DFT results

Formula & Symmetry & Case & Theory & ΔEf [eV/atom] \\
\hline
HLa6Mg6Pd6 & #174 & no spin & r2SCAN & -0.64 \\
Ag16Al8Ga8SSe31 & #1 & - & HSEsol & -0.66 \\
CuSb3Zr2 & #115 & - & r2SCAN+rVV10 & -0.55 \\
Bi3TaO7 & C2221 & - & HSE06 & -1.72 \\
AgIn3P2Te2 & #115 & - & r2SCAN & -0.35 \\
HeSc32N32 & P-43m & no spin & r2SCAN & -2.10 \\
Ba16Ge16MoSi15 & #146 & - & r2SCAN & -0.45 \\
SmRhIn2 & Cmcm & - & r2SCAN & -0.73 \\
SSiTe & #14 & - & r2SCAN+rVV10 & -0.40 \\
CuBe3S4 & I-42m & - & r2SCAN & -0.91 \\
Zr4MnCu & I422 & - & r2SCAN & -0.05 \\
SrTl2 & #194 & - & r2SCAN & -0.45 \\